At the r²SCAN level, Cd4Pt2Sr (P42/mnm, No. 136) (r2SCAN structure) shows a product ρλ of resistivity and mean free path (constant mean free path, along a) of 17.5 ×10⁻¹⁶ Ω m², a product ρλ of resistivity and mean free path (constant mean free path, along c) of 11.9 ×10⁻¹⁶ Ω m² and a product ρλ of resistivity and mean free path (constant mean free path, from the conductivity's mean over directions) of 15.1 ×10⁻¹⁶ Ω m².

At the HSE level, Ni2SrP4 (Fddd, No. 70) (r2SCAN structure, axes a < b < c) shows a product ρλ of resistivity and mean free path (constant mean free path, along a) of 29.9 ×10⁻¹⁶ Ω m², a product ρλ of resistivity and mean free path (constant mean free path, along b) of 20.8 ×10⁻¹⁶ Ω m², a product ρλ of resistivity and mean free path (constant mean free path, along c) of 39.5 ×10⁻¹⁶ Ω m² and a product ρλ of resistivity and mean free path (constant mean free path, from the conductivity's mean over directions) of 28.1 ×10⁻¹⁶ Ω m².

At the r²SCAN + spin-orbit coupling level, SrAl2H2 (P-3m1) (r2SCAN structure) shows a product ρλ of resistivity and mean free path (constant mean free path, along a) of 123 ×10⁻¹⁶ Ω m², a product ρλ of resistivity and mean free path (constant mean free path, along c) of 166 ×10⁻¹⁶ Ω m² and a product ρλ of resistivity and mean free path (constant mean free path, from the conductivity's mean over directions) of 135 ×10⁻¹⁶ Ω m².

According to GGA-PBEsol, Ir4LaB4 (P42/n, No. 86) (r2SCAN structure) has a product ρλ of resistivity and mean free path (constant mean free path, along a) of 50.5 ×10⁻¹⁶ Ω m², a product ρλ of resistivity and mean free path (constant mean free path, along c) of 15.8 ×10⁻¹⁶ Ω m² and a product ρλ of resistivity and mean free path (constant mean free path, from the conductivity's mean over directions) of 29.2 ×10⁻¹⁶ Ω m².

According to r²SCAN, Cu2SrSi2 (I4/mmm, No. 139) (r2SCAN structure) has a product ρλ of resistivity and mean free path (constant mean free path, along a) of 13.9 ×10⁻¹⁶ Ω m², a product ρλ of resistivity and mean free path (constant mean free path, along c) of 10.3 ×10⁻¹⁶ Ω m² and a product ρλ of resistivity and mean free path (constant mean free path, from the conductivity's mean over directions) of 12.5 ×10⁻¹⁶ Ω m².

According to r²SCAN + spin-orbit coupling, CsCl-type InRh (r2SCAN structure) (remark: the lattice has imaginary phonons at 295 K in one or more functionals) has a product ρλ of resistivity and mean free path (constant mean free path) of 13.4 ×10⁻¹⁶ Ω m².

At the r²SCAN + spin-orbit coupling level, Ga2NiCa (Cmcm, No. 63) (r2SCAN structure, axes a < c < b) shows a product ρλ of resistivity and mean free path (constant mean free path, along a) of 12.0 ×10⁻¹⁶ Ω m², a product ρλ of resistivity and mean free path (constant mean free path, along b) of 18.9 ×10⁻¹⁶ Ω m², a product ρλ of resistivity and mean free path (constant mean free path, along c) of 10.2 ×10⁻¹⁶ Ω m² and a product ρλ of resistivity and mean free path (constant mean free path, from the conductivity's mean over directions) of 12.8 ×10⁻¹⁶ Ω m².

According to r²SCAN, cubic perovskite Rh3ScB (r2SCAN structure) has a product ρλ of resistivity and mean free path (constant mean free path) of 12.4 ×10⁻¹⁶ Ω m².